Relaxed structures from a DFT study of the gas-phase ligand exchange WH3Cl3 + SiH4 → WH4Cl2 + SiH3Cl

They can include metastable forms and fragments. Learned potentials proposed many of the starting structures.

The products' complex (3 Cl, 7 H, 1 Si and 1 W atoms, singlet), relaxed in ωB97X-D3(BJ):
12
pbc="F F F"
W 1.452 -0.449 -0.021
Cl 3.573 -0.204 -0.6
Cl -1.142 -1.058 0.296
Cl 1.277 0.636 2.054
H 1.16 -1.715 1.022
H 0.783 -0.452 -1.568
H 1.2 -1.948 -0.746
Si -2.04 0.813 0.026
H -3.476 0.573 0.293
H 0.473 0.857 -0.38
H -1.814 1.206 -1.378
H -1.446 1.742 1.002
